Calculations on cubic ZnCuPdSc (space group F$\bar{4}$3m, #216) with PBEsol yield an incompressibility of 126 GPa.
Calculations on orthorhombic Al$_{5}$N$_{3}$O$_{3}$ (space group Pmm2, #25) with SevenNet-0 (machine-learned potential) yield an incompressibility of 126 GPa.
Calculations on rhombohedral LaCaAsS (space group R3m, #160) with PET-OMAD-S (machine-learned potential) yield an incompressibility of 61 GPa.
Calculations on Ag2CdGeTe4 (space group I-42m) with PET-OMAD-S (machine-learned potential) yield an incompressibility of 45 GPa.